wurtzite zinc telluride (P63mc), +2.4% uniaxial deformation along [0001], cell otherwise fixed / LDA / strain energy: 5.148 meV atom⁻¹ / uniaxial stress (tension positive): 2.470 GPa
zinc-blende SnGe, (001) in-plane biaxial strain of +1.6%, no out-of-plane cell relaxation / GFN1-xTB (tight binding) / strain energy: 6.231 meV atom⁻¹ / average of the two in-plane principal stresses (tension taken as positive): 2.092 GPa